DFT results

At the LAK on r²SCAN geometries level, an O atom (bonded to 4 In at 2.14 to 2.22 Å) in non-crystalline In–Ga–Zn oxide with [In]:[Ga]:[Zn] = 10:1:1 (defect-free, quenched sample 3) (remark: such values missed their lab check; a learned potential made the glass; the sign means little, as η is near 1) shows a C_Q(¹⁷O) of -1.50 MHz.
At the r²SCAN level, an O atom (bonded to 2 Ga and 1 Zn; 2.96 Å from the defect) at interstitial H (charge -1; as a hydroxyl; nearest metals Ga at 2.4 Å, In at 2.6 Å, In at 2.8 Å, Ga at 2.8 Å and In at 2.8 Å) in amorphous InGaZnO4 of low density (5.53 g/cm³) (remark: such values missed their lab check; a learned potential made the glass; the structure isn't a minimum in HSE06; metals trap two of the electrons, and in HSE06 such forms are almost never as stable as charge +1; includes a lasting rearrangement of the glass) shows a C_Q(¹⁷O) of 4.61 MHz and a quadrupole asymmetry parameter η of 0.59.
At the HSE06 on r²SCAN geometries level, an O atom (bonded to 1 In, 1 Ga and 1 Zn; to 2 In and 1 Zn without the defect; 2.48 Å from the defect) at interstitial H (charge -1; as H on metal; nearest metals Zn at 1.7 Å, In at 1.8 Å, Ga at 2.8 Å, In at 3.2 Å and Zn at 3.2 Å) in non-crystalline In–Ga–Zn oxide with [In]:[Ga]:[Zn] = 1:3:2 (remark: such values missed their lab check; a learned potential made the glass; the structure isn't a minimum in HSE06; usually not the lowest form at this charge; the sign means little, as η is near 1) shows a C_Q(¹⁷O) of -5.47 MHz.
According to LAK on r²SCAN geometries, an O atom (bonded to 1 In, 1 Ga and 2 Zn at 1.93 to 2.15 Å) in non-crystalline In–Ga–Zn oxide with [In]:[Ga]:[Zn] = 1:3:6 (defect-free, quenched sample 4) (remark: such values missed their lab check; a learned potential made the glass) has a C_Q(¹⁷O) of -2.74 MHz.
According to HSE06 on r²SCAN geometries, an O atom (bonded to 2 In and 1 Zn; 3.02 Å from the defect) at an O vacancy holding two H (charge 0; as two H on metals; the missing O was bonded to 2 In and 1 Ga; nearest metals Ga at 1.8 Å, In at 2.1 Å, In at 2.4 Å, Ga at 3.4 Å and Zn at 3.5 Å) in non-crystalline In–Ga–Zn oxide with [In]:[Ga]:[Zn] = 3:1:2 (remark: such values missed their lab check; a learned potential made the glass) has a C_Q(¹⁷O) of 5.57 MHz.
According to r²SCAN, an O atom (bonded to 2 In and 1 Ga; 3.65 Å from the defect) at interstitial H (charge -1; as H on metal; nearest metals Ga at 1.7 Å, In at 2.1 Å, In at 2.4 Å, Zn at 2.8 Å and In at 3.0 Å) in non-crystalline In–Ga–Zn oxide with [In]:[Ga]:[Zn] = 1:2:1 (remark: such values missed their lab check; a learned potential made the glass; usually not the lowest form at this charge; includes a lasting rearrangement of the glass) has a C_Q(¹⁷O) of 4.73 MHz and a quadrupole asymmetry parameter η of 0.57.
According to HSE06 on r²SCAN geometries, an O atom (neighbours Ga at 1.83 Å (which has 4 O), In at 2.08 Å (5 O), In at 2.08 Å (4 O); 2.09 Å from the defect) at an O vacancy holding one H (charge +1; as H on metal; the missing O was bonded to 4 In; nearest metals In at 2.1 Å, In at 2.2 Å, In at 2.3 Å, Ga at 3.3 Å and In at 3.6 Å) in amorphous InGaO_x (In/Ga = 1/2) (remark: such values missed their lab check; a learned potential made the glass) has a C_Q(¹⁷O) of 5.80 MHz and a quadrupole asymmetry parameter η of 0.41.
According to HSE06 on r²SCAN geometries, an O atom (bonded to 1 In and 3 Zn; 2.46 Å from the defect) at an O vacancy (charge +2; the missing O was bonded to 2 In and 2 Zn; nearest metals In at 1.8 Å, Zn at 2.2 Å, Zn at 2.5 Å, In at 2.9 Å and Zn at 3.2 Å) in amorphous InZnO_x (In/Zn = 1/5) (remark: such values missed their lab check; a learned potential made the glass) has a C_Q(¹⁷O) of -2.67 MHz.
At the LAK on r²SCAN geometries level, an O atom (bonded to 1 In, 1 Ga and 1 Zn; 2.87 Å from the defect) at interstitial H (charge -1; as H on metal; nearest metals In at 1.7 Å, Ga at 2.5 Å, Ga at 2.6 Å, Zn at 3.2 Å and Ga at 3.3 Å) in non-crystalline In–Ga–Zn oxide with [In]:[Ga]:[Zn] = 2:2:1 (remark: such values missed their lab check; a learned potential made the glass; usually not the lowest form at this charge; includes a lasting rearrangement of the glass; the sign means little, as η is near 1) shows a C_Q(¹⁷O) of 3.07 MHz.
At the HSE06 on r²SCAN geometries level, an O atom (bonded to 3 In; 3.67 Å from the defect) at interstitial H (charge -1; as H on metal; nearest metals Zn at 1.7 Å, Zn at 1.8 Å, Zn at 1.9 Å, In at 3.3 Å and In at 3.3 Å) in amorphous In-Ga-Zn oxide (In:Ga:Zn = 5:1:3) (remark: such values missed their lab check; a learned potential made the glass; usually not the lowest form at this charge) shows a C_Q(¹⁷O) of 6.45 MHz.
At the r²SCAN level, an O atom (bonded to 2 In and 2 Zn at 1.94 to 2.18 Å) in non-crystalline In–Ga–Zn oxide with [In]:[Ga]:[Zn] = 5:1:6 (defect-free, quenched sample 4) (remark: such values missed their lab check; a learned potential made the glass) shows a C_Q(¹⁷O) of 1.10 MHz and a quadrupole asymmetry parameter η of 0.52.
At the LAK on r²SCAN geometries level, an O atom (bonded to 3 In and 1 Ga; 3.96 Å from the defect) at interstitial H (charge +1; as a hydroxyl; nearest metals In at 2.6 Å, Ga at 2.6 Å, In at 2.8 Å, In at 3.1 Å and In at 3.1 Å) in amorphous In-Ga-Zn oxide (In:Ga:Zn = 3:2:1) (remark: such values missed their lab check; a learned potential made the glass; includes a lasting rearrangement of the glass) shows a C_Q(¹⁷O) of 1.57 MHz.
At the LAK on r²SCAN geometries level, an O atom (bonded to 3 In; 2.86 Å from the defect) at an O vacancy holding one H (charge +1; as H on metal; the missing O was bonded to 3 In; nearest metals In at 2.1 Å, In at 2.2 Å, In at 2.4 Å, In at 3.1 Å and In at 3.2 Å) in non-crystalline In–Ga–Zn oxide with [In]:[Ga]:[Zn] = 4:2:3 (remark: such values missed their lab check; a learned potential made the glass) shows a C_Q(¹⁷O) of 5.08 MHz.
According to HSE06 on r²SCAN geometries, an O atom (neighbours In at 2.08 Å (which has 4 O), In at 2.09 Å (5 O), In at 2.63 Å (6 O); 3.28 Å from the defect) at an O vacancy (charge 0; the missing O was bonded to 3 In and 1 Ga; nearest metals In at 1.9 Å, In at 2.2 Å, In at 2.5 Å, Ga at 3.1 Å and Ga at 3.5 Å) in amorphous In-Ga oxide (In:Ga = 3:1) (remark: such values missed their lab check; a learned potential made the glass; it may ionize in a larger cell; includes a lasting rearrangement of the glass) has a C_Q(¹⁷O) of 4.59 MHz and a quadrupole asymmetry parameter η of 0.46.
At the HSE06 on r²SCAN geometries level, an O atom (bonded to 2 In and 2 Ga at 1.89 to 2.15 Å) in amorphous InGaO_x (In/Ga = 1/1) (defect-free, quenched sample 2) (remark: such values missed their lab check; a learned potential made the glass) shows a C_Q(¹⁷O) of 1.33 MHz.
According to HSE06 on r²SCAN geometries, an O atom (bonded to 4 In; 3.35 Å from the defect) at interstitial H (charge -1; as H on metal; nearest metals In at 1.9 Å, In at 2.0 Å, In at 2.7 Å, Zn at 2.9 Å and In at 3.2 Å) in non-crystalline In–Ga–Zn oxide with [In]:[Ga]:[Zn] = 3:1:1 (remark: such values missed their lab check; a learned potential made the glass; usually not the lowest form at this charge; includes a lasting rearrangement of the glass) has a C_Q(¹⁷O) of 3.05 MHz.
At the r²SCAN level, an O atom (bonded to 1 In, 1 Ga and 1 Zn; 2.63 Å from the defect) at interstitial H (charge -1; as H on metal; nearest metals Zn at 1.7 Å, Ga at 1.7 Å, Zn at 2.9 Å, Zn at 3.0 Å and In at 3.3 Å) in non-crystalline In–Ga–Zn oxide with [In]:[Ga]:[Zn] = 1:1:2 (remark: such values missed their lab check; a learned potential made the glass; usually not the lowest form at this charge; includes a lasting rearrangement of the glass) shows a C_Q(¹⁷O) of 4.63 MHz and a quadrupole asymmetry parameter η of 0.61.
At the HSE06 on r²SCAN geometries level, an O atom (bonded to 2 In and 2 Zn; 3.76 Å from the defect) at an O vacancy (charge 0; the missing O was bonded to 1 In and 3 Zn; nearest metals In at 1.5 Å, Zn at 1.7 Å, Zn at 2.4 Å, Zn at 2.4 Å and In at 3.4 Å) in amorphous In-Zn oxide (In:Zn = 1:1) (remark: such values missed their lab check; a learned potential made the glass) shows a C_Q(¹⁷O) of 3.55 MHz.
At the HSE06 on r²SCAN geometries level, an O atom (bonded to 2 In and 3 Zn; 3.34 Å from the defect) at an O vacancy (charge +2; the missing O was bonded to 3 In and 2 Zn; nearest metals Zn at 2.2 Å, In at 2.4 Å, In at 2.4 Å, Zn at 2.4 Å and In at 2.6 Å) in amorphous In-Zn oxide (In:Zn = 1:2) (remark: such values missed their lab check; a learned potential made the glass) shows a C_Q(¹⁷O) of 2.32 MHz.
According to r²SCAN, an O atom (bonded to 2 In and 2 Zn; 2.83 Å from the defect) at interstitial H (charge -1; as a hydroxyl; nearest metals Ga at 2.3 Å, Zn at 2.5 Å, In at 2.7 Å, In at 2.8 Å and Zn at 2.8 Å) in amorphous In-Ga-Zn oxide (In:Ga:Zn = 2:1:1) (remark: such values missed their lab check; a learned potential made the glass; it may ionize in a larger cell; metals trap two of the electrons, and in HSE06 such forms are almost never as stable as charge +1; includes a lasting rearrangement of the glass) has a C_Q(¹⁷O) of -2.35 MHz and a quadrupole asymmetry parameter η of 0.22.
At the HSE06 on r²SCAN geometries level, an O atom (bonded to 2 In, 1 Ga and 1 Zn; 2.78 Å from the defect) at interstitial H (charge -1; as H on metal; nearest metals Zn at 1.7 Å, In at 2.0 Å, Zn at 2.4 Å, Zn at 3.1 Å and Ga at 3.3 Å) in non-crystalline In–Ga–Zn oxide with [In]:[Ga]:[Zn] = 1:1:4 (remark: such values missed their lab check; a learned potential made the glass; usually not the lowest form at this charge) shows a C_Q(¹⁷O) of -1.79 MHz.